Formula  System  Theory  Remark  Harmonic wavenumber [cm⁻¹]
otherwise H-covered Si(001)-2×1  band of the antisymmetric B-Cl stretch of Cl bonded to B (one mode per cell) at the reacting site after the step BCl3(g) → BCl2* + Cl* (at the two atoms of one dimer (bare Si and bare Si)), 2.4 nm² cell  r2SCAN+rVV10  the product may have lower forms  886